According to HSEsol+SOC, Zn2Ge2Bi3As (space group C2) has a calculated band gap of 0.00 eV. At the hybrid DFT (HSE06) level, pseudobrookite-type Al$_{2}$TiO$_{5}$ shows a formation energy of -3.16 eV/atom. Measurements on it find a formation enthalpy of -2607.1 kJ/mol (rhomb, 298 K). At the HSE06+D3 level, HgI2 (space group Cmc21) (at 0.5 GPa) shows a lowest optical phonon at the zone centre (negative if imaginary) of 11.15 cm⁻¹. At the DFT (PBEsol) level, monoclinic Cu$_{2}$Ag$_{3}$ (space group No. 12) shows a volume of 14.6 Å³/atom. According to DFT (r2SCAN), cubic Li$_{2}$PdIn (space group No. 216) has a density of 6.080 g/cm³, a mean distance to the nearest neighbour of 2.753 Å, a lattice constant a of 6.357 Å and a mean distance from the Pd site to its 8 nearest neighbours of 2.753 Å. According to DFT (r2SCAN), cubic BPO$_{4}$ (space group No. 216) has a formation energy of -2.34 eV/atom. According to hybrid DFT (HSE06), monoclinic K$_{2}$CdThS$_{4}$ (space group No. 10) has a calculated band gap of 2.93 eV. According to HSE06+D3, BiSeBr (space group P63mc) (+2.25% biaxial strain in the (0001) plane, other dimensions held) has a lowest optical phonon at the zone centre (negative if imaginary) of 14.97 cm⁻¹. At the DFT (r2SCAN) level, NiAs-type NbS (space group No. 194) (biaxially strained by +3% in the (10-10) plane, cell otherwise fixed) shows a lowest optical phonon at the zone centre (negative if imaginary) of 116.3 cm⁻¹. At the SevenNet-0 (machine-learned potential) level, Cd1 S1 Se2 Sn3 Te1 (space group Amm2) (constrained to the CdZn3TeSSe2 lattice) shows a lowest optical phonon at the zone centre (negative if imaginary) of -75.80 cm⁻¹. According to DFT (LDA), Li3CeBi2 (space group P-3m1) has a largest spin moment on one atom of 0.890 μB. At the MS1 level, monoclinic CaNbSbO$_{6}$ (space group No. 8) (remark: doubtful: it includes the strain energy of another functional's geometry) shows a formation energy of -2.43 eV/atom. According to LAK, tetragonal Hf$_{2}$Cu$_{2}$Si$_{2}$AsP (space group No. 99) has a volume of 15.7 Å³/atom. According to PET-OMAD-S (machine-learned potential), La4Sc2O9 (space group P3m1) (remark: doubtful: it relaxed to a cell whose proportions differ from the given one's by over 8%; without LO-TO splitting) has a highest zone-center phonon frequency of 586 cm-1. At the DFT (PBEsol) level, tetragonal ordered Hf$_{1.5}$Ti$_{0.5}$Pd (space group No. 99) shows a volume of 18.0 Å³/atom. According to AM05, orthorhombic In$_{2}$Al$_{2}$N$_{3}$Sb (space group No. 25) has a calculated band gap of 0.00 eV. According to DFT (LDA), orthorhombic Sn$_{2}$GePb$_{5}$ (space group No. 35) has a density of states within about 0.2 eV of the Fermi level of 0.155 states/eV per atom. At the hybrid DFT (HSE06) level, MgSnP2O8 (space group C2/m) shows a calculated smallest direct gap of 5.019 eV. At the vdW-DF3-opt2 level, HgZn4Se4Te (space group Imm2) shows a volume of 25.3 Å³/atom. According to DFT (r2SCAN), tetragonal Ca$_{8}$Pd$_{3}$Au (space group No. 89) (remark: doubtful: the k-mesh, or the interpolation on it, may be too coarse) has a lattice constant a of 7.141 Å and a lattice constant c of 6.606 Å. According to SevenNet-l3i5 (machine-learned potential), SnGe4SSe4 (space group R3m) (-3% uniaxial strain along [0001]) has a lowest optical phonon at the zone centre (negative if imaginary) of 34.59 cm⁻¹. At the hybrid DFT (HSE06) level, Ga5P2Sb3 (space group R3m) shows a volume of 25.4 Å³/atom. According to PET-MAD-S 1.6 (machine-learned potential), Ti3ZrRu4 (space group Pmmm) has a volume of 15.3 Å³/atom. According to DFT (LDA), Rb2PdH6 (space group Fm-3m) has a static dielectric constant of 5.6.